crystal, space group, system, method, remark, result
rhombohedral NiCu3, "R-3m, no. 166", -, PBEsol, -, electronic density of states near the Fermi level (within about 0.2 eV) 0.511 states/eV per atom; average vF 5.519 10⁵ m/s; spin polarization ratio near the Fermi energy -7.67 %; largest on-site spin moment 0.148 Bohr magnetons; isotropically averaged Drude plasma energy 6.519 eV; basal-plane Drude plasma energy ħω_p 6.739 eV
MoTe2 (molybdenum ditelluride), -, "two-dimensional crystal, +3% equibiaxial in-plane strain", revPBE, doubtful, electronic density of states near the Fermi level (within about 0.2 eV) 0.231 states/eV per atom
Mn2CoNiSb2, R3m, at 12 GPa, PBE, -, electronic density of states near the Fermi level (within about 0.2 eV) 0.315 states/eV per atom; spin polarization ratio near the Fermi energy 99.95 %; largest on-site spin moment 3.183 Bohr magnetons
BaCuP, P63/mmc, -, LDA, -, electronic density of states near the Fermi level (within about 0.2 eV) 0.217 states/eV per atom
cubic CeYAl4, "F-43m, no. 216", -, rev-vdW-DF2, doubtful, electronic density of states near the Fermi level (within about 0.2 eV) 1.249 states/eV per atom
TiTa3Mo4, Cmm2, -0.5% biaxial strain in the (010) plane, r2SCAN, -, electronic density of states near the Fermi level (within about 0.2 eV) 0.888 states/eV per atom; E_strained − E_unstrained 0.861 meV atom⁻¹; half-trace of the in-plane stress tensor (compression negative) -1.626 GPa
orthorhombic Ta3Nb3Sn2, "Pmm2, no. 25", +1% axial strain in the [100] direction, LDA, -, electronic density of states near the Fermi level (within about 0.2 eV) 1.219 states/eV per atom
NbWSi2, Pmmm, at 3 GPa, WC, -, electronic density of states near the Fermi level (within about 0.2 eV) 0.559 states/eV per atom; average vF 6.455 10⁵ m/s